DFT results

LaPdSb [#216], element: Pd
functional: r2SCAN, harmonic
one-dimensional root-mean-square displacement of palladium at 298 K from r2SCAN: 0.118 Å

La₂MgZrO₆ [#148]
functional: DFT-r2SCAN
formation energy from the elements: -3.58 eV/atom

Mg₅InGa [#46]
functional: DFT-r2SCAN
net spin moment: 0.00 Bohr magnetons per atom

Hf2MoB2 [P4/mbm]
functional: DFT-PBEsol
net spin moment: 0.00 Bohr magnetons per atom

K₂Li(SCN)₃ [#33]
functional: DFT-r2SCAN
maximum electromechanical coupling coefficient k_t²: 0.3 %
d33,max: 2.7 pC/N
piezoelectric coefficient e33 along the direction of its maximum: 0.06 C/m²
maximum effective transverse piezoelectric coefficient e31,f: 0.04 C/m²
piezoelectric voltage coefficient g33 along the direction of its maximum: 59.7 mV m/N
maximum energy harvesting figure of merit e31,f²/ε: 0.0 GPa

CaRh₆BeSi₃ [#187]
functional: DFT-r2SCAN
net spin moment: 0.00 Bohr magnetons per atom

β-LiPb [#221]
functional: DFT-r2SCAN
D_calc: 8.01 g/cc
energy relative to the most stable decomposition products: -27 meV atom⁻¹
atomisation energy per atom: 2.52 eV/atom
Fermi-level density of states: 0.32 per eV per atom

BiZnSeBr3 [P3m1]
functional: r2SCAN+rVV10
formation energy from the elements: -0.76 eV/atom

HfTaB₄ [#191], wavelength: 633, thickness: 10
functional: DFT-r2SCAN
lowest plasma energy ħω_p over all polarisations: 7.09 eV
lowest plasmon energy ħω_pl: 23.02 eV
reflectance at 633 nm: 61 %
localized surface plasmon resonance quality factor −ε1/ε2 at 633 nm: 0.46
CIELAB L*: 80
colour coordinate a*: 0.00

CaPtSn [F-43m]
functional: DFT-PBE
formation energy from the elements: -0.74 eV/atom

TaBeAl₃C₄ [#164]
functional: DFT-r2SCAN
formation energy from the elements: -0.17 eV/atom

ThBeSi [#187]
functional: r2SCAN+rVV10
net spin moment: 0.00 Bohr magnetons per atom